According to GGA-PBEsol, an atomically thin sheet of Sn2GeSi3P6 has an energy of mixing from GeSiP2 and SnSiP2 as such sheets of 5.967 meV/atom.
According to PBE+D3(BJ), an atomically thin sheet of SnGe2Si3P6 (remark: doubtful: it includes the strain energy of another functional's geometry) has an energy of mixing from GeSiP2 and SnSiP2 as such sheets of 7.453 meV/atom.